According to r2SCAN + a Boltzmann size-effect model, PdBi (P63/mmc) ((10-10) top surface, current along [-12-10], single crystal with fully diffuse surfaces) (remark: not checked against measurements; its bulk resistivity comes from a calculation that missed its lab check) has a 295 K resistivity of a square nanowire, 5 nm × 5 nm cross-section of 31.5 μΩ·cm, a 295 K resistivity of a square nanowire, 10 nm × 10 nm cross-section of 20.7 μΩ·cm and a 295 K resistivity of a square nanowire, 20 nm × 20 nm cross-section of 15.4 μΩ·cm.

According to ωB97M-V//r2SCAN+rVV10, the etch reaction CuI(s) + CO(g) → CuI(CO)(g) of bulk CuI crystal (F-43m) (remark: only r2SCAN+rVV10 has a lab check's verdict) has an overall energy of reaction per atom etched of 1.03 eV.

According to RPBE//rev-vdW-DF2, formation of cyclo[CH$_2$CH$_2$CH$_2$CH$_2$CHCH]* and H* from cyclo[CH$_2$CH$_2$CH$_2$CH$_2$CH$_2$CH]* on the Cu(111) facet (remark: not checked against measurements) has a reaction energy for separately adsorbed reactants and products of -0.14 eV.

At the rev-vdW-DF2//r2SCAN+rVV10 level, tricarbonyl(trimethylenemethane)ruthenium adsorbed on AlN(0001), with NH2 on three in four of the top Al atoms and NH3 on the rest (1.00 nm² cell) (remark: not checked against measurements; the polar slab has an unscreened field) shows an adsorption energy for molecular (undissociated) adsorption, negative if favorable of -0.44 eV.

According to r2SCAN+rVV10, a C atom (bonded to 3 H and C; one of 3 alike) of intact adsorbed GaEt3 on Si(100)-2×1 surface saturated with H–Si–Si–OH dimers, all oriented the same way within a row (coverage 0.85 per nm²) has an interatomic distance between bonded C and H atoms of 1.09 angstrom, a length of the C–C bond of 1.53 angstrom and a vertical distance above the highest heavy atom of the adsorbate-free surface of 2.4 angstrom.

At the r2SCAN on r2SCAN+rVV10 geometries level, intact adsorbed AlCl3 on clean (111) surface of iridium (coverage 0.98 per nm²) shows a work function with the adsorbate present of 5.89 eV.

At the PBEsol ΔSCF on r2SCAN+rVV10 geometries level, an N atom (in C6H18HfN3; bonded to 2 C and Hf, and to Mo of the surface) of reacted Hf(NMe2)4 (split into C6H18HfN3 (on Mo and O) and C2H6N (on Mo)) on half-monolayer (2×1) phase of O in triply coordinated sites on Mo(110) (coverage 0.89 per nm²) (remark: not checked against measurements; other products may be lower) shows a N 1s core-electron binding energy shift (ΔCEBE) from N attached to 2 C and one Hf in an isolated Hf(NMe2)4 molecule after adding the work function of the surface without adsorbate of 0.44 eV.

According to HSE06 on r2SCAN geometries, an O atom (bonded to 1 In, 1 Ga and 1 Zn at 1.86 to 2.10 Å) in amorphous In-Ga-Zn-O (In:Ga:Zn = 1:1:2) (defect-free, quenched sample 3) (remark: such values missed their lab check; a learned potential made the glass) has an electric quadrupole coupling constant C_Q of the O-17 nucleus of 4.92 MHz.

At the PBEsol on r2SCAN geometries level, Ga_i in amorphous Ta$_4$N$_5$ (relaxed from the largest voids, mean over sites) (remark: the same calculation in r2SCAN missed its lab check; a learned potential made the glass; the glass settled further at some sites; some hops end in hardly any well; other atoms move most in some hops; some hops don't start from their lowest state; single hops understate the barrier to diffusion) shows a lowest single-hop migration barrier of 1.08 eV and an E$_{sol}$ at the saddle point of the easiest hop, referenced to bulk Ga of 1.95 eV.

At the optB88-vdW//rev-vdW-DF2 level, AlClI$_3$* dissociation to AlClI$_2$* + I* on the (110) face of the γ phase of TiAl, Al-terminated (remark: this method puts whole depositions too far uphill; a bond is so stretched that an adsorbate may be little more than its pieces) shows a reaction energy for separately adsorbed reactants and products of -0.68 eV.

According to HSE06 at r2SCAN's lattice, interstitial H neighboring Si-site Be in 4H-silicon carbide (4H polytype, charge -1, nearly C3v symmetry, local vibrational mode: the highest of 4, mainly a stretch of C-H) (remark: rough, as the stretch pulls hard on its neighbours) has a vibrational frequency in the harmonic approximation of 3355 cm^-1.

At the HSE06 level, Pt on Ga's site in InGaZnO4 (P2/m) (Ga and Zn ordered in rows, charge 0, spin 1/2, about Cs symmetry, nucleus: Pt with 5 O at 2.02 to 2.18 Å, part of the defect and with the most spin) shows a local spin population from Voronoi analysis of 0.606 electrons, a s-projected spin magnetization within the atom's PAW sphere of 0.017 electrons, a l = 1 component of the spin population in the atom's PAW sphere of 0.008 electrons and a d-projected spin magnetization within the atom's PAW sphere of 0.509 electrons.

At the ωB97M-V//ωB97X-D3(BJ) level, the gas-phase dissociation TeEtCl⁺ → TeCl + C2H5⁺ (remark: not checked against measurements) shows a 0 K dissociation energy of 1.94 eV.

According to transition-state theory on HSE06-D3(BJ)//r2SCAN+rVV10, Mo(CO)6 adsorbed on a full inhibitor layer of 1,2,4-triazole (bound by triazole + OH* → C2H2N3* + H2O; 3.4 per nm²) on amorphous SiO$_2$ with 4.1 OH per 100 Å² of surface (1.45 nm² cell) (remark: not checked against measurements; one patch of a glass that a learned potential made; the slab has a lower form; with estimated vibrations) has an activation energy for molecular desorption from the Arrhenius equation at 250 °C of 0.51 eV, a log10 of the molecular desorption rate constant in s⁻¹ at 150 °C of 10.3, a log10 of the molecular desorption rate constant in s⁻¹ at 250 °C of 11.5 and a log10 of the molecular desorption rate constant in s⁻¹ at 350 °C of 12.2.

According to B2GP-PLYP-D3(BJ)//ωB97X-D3(BJ), the gas-phase dissociative electron attachment e⁻ + GeEtCl2 → GeEtCl + Cl⁻ (remark: not checked against measurements) has a thermodynamic threshold energy at 0 K of -0.83 eV.

According to r2SCAN+rVV10 with HSE06 band edges + a hydrogenic model with r2SCAN's band mass, Ge-site Cu in alpha-germanium monoselenide (Pnma, orthorhombic) (remark: less sure for a partly filled d or f shell; this method missed its lab check) has a (0/-1) level relative to the valence band maximum of 0.04 eV and a (0/-1) level's depth below the conduction band minimum of 1.31 eV.

According to ωB97X-D3(BJ), gaseous Pt(CO)2(OH2) (name: aquadicarbonylplatinum) has an E$_{ZPE}$ of 1.073 eV, a minimum harmonic frequency ω$_{min}$ of 34 cm^-1 and a highest harmonic vibrational frequency of 3941 cm^-1.

At the r2SCAN on HSE06 geometries level, C on Al's site next to a vacancy of Al in α-Al2O3 (R-3c) (charge 0, spin 1, about C1 symmetry, nucleus: C with 3 O at 1.28 to 1.29 Å, part of the defect, 6.52 Å from the atom with the most spin) (remark: the ground state is unsure) shows a local spin population from Voronoi analysis of -0.001 electrons.

At the r2SCAN level, a Zn atom (neighbours O at 1.91, 1.93, 1.96 and 2.00 Å; nearest metal Ga at 3.10 Å; 7.06 Å from the defect) at an O vacancy holding one H (charge 0; as H on metal; the missing O was bonded to 1 Ga and 3 Zn; nearest metals Zn at 1.7 Å, Zn at 2.0 Å, Ga at 2.2 Å, Zn at 2.3 Å and Ga at 3.3 Å) in amorphous Ga-Zn oxide (Ga:Zn = 1:1) (remark: not checked against measurements; a learned potential made the glass; the isotropic part lacks core polarization; this form is never the stable one in HSE06) shows a ⁶⁷Zn isotropic hyperfine parameter A$_{iso}$ of 8.4 MHz, a ⁶⁷Zn hyperfine principal value (smallest in magnitude) of 7.7 MHz, a ⁶⁷Zn HFC tensor principal value of intermediate magnitude of 8.0 MHz and a largest-magnitude ⁶⁷Zn A-tensor principal component of 9.5 MHz.

At the rev-vdW-DF2//r2SCAN+rVV10 level, an inhibitor layer of 3-hexyne (bound by hexyne + H* → C6H11*) on Cu$_2$O(100) surface bearing 5.6 bridging OH groups per nm², representing the native oxide of copper (1.43 nm² cell) (remark: r2SCAN+rVV10 missed its lab check on layers' densities and losses; this layer may not form) shows a saturation coverage θ$_{sat}$ (filled until no sites remain or further molecules gain over 0.5 eV less than the first) of 2.8 molecules per nm².

At the HSE06 ΔSCF on r2SCAN geometries level, a Zn atom (neighbours O at 1.95, 2.03, 2.04 and 2.49 Å; H at 1.69 Å; nearest metal In at 2.89 Å; 1.69 Å from the defect) at interstitial H (charge -1; as H on metal; nearest metals Zn at 1.7 Å, Zn at 1.8 Å, In at 2.1 Å, Zn at 3.1 Å and Zn at 3.7 Å) in a-InZnO (In:Zn = 1:2) (remark: not checked against measurements; a learned potential made the glass; usually not the lowest form at this charge; without the cell's charged background, about 0.2 eV higher per unit of positive charge) shows a Zn 2p core-level binding energy shift relative to the Zn average in the defect-free film of 0.09 eV.

At the r2SCAN+rVV10 level, the reaction Co* + Hacac(g) → Co(acac)(g) + 0.5 H2(g) at the added Co atom (originally bonded to 3 Co) on Co(0001) with an adatom (1.31 nm² cell) (remark: not checked against measurements) shows an overall energy of reaction per atom etched of 2.04 eV.

According to scalar-relativistic r2SCAN, the isolated neutral Ga–Rh diatomic system (lowest electronic state found) has a HOMO level at 1.3 Å separation of -3.86 eV, a HOMO level at 1.4 Å separation of -4.23 eV, a HOMO level at 1.5 Å separation of -4.36 eV, a HOMO level at 1.6 Å separation of -4.12 eV, a HOMO level at 1.8 Å separation of -3.88 eV and a HOMO level at 2 Å separation of -3.77 eV.

At the r2SCAN+rVV10 on rescaled r2SCAN geometries level, the bound S–vacancy pair, with the vacancy on the Al site, in CuAl$_2$ (copper dialuminide) (I4/mcm, tetragonal) (S next to 4 Al and 2 Cu, including the vacancy's formation, S taken from S2 gas, removed Al referred to the pure element) (remark: not checked against measurements) shows a solution energy without ZPE correction of -0.29 eV and a solution energy E$_{sol}$ with r²SCAN ZPE of -0.27 eV.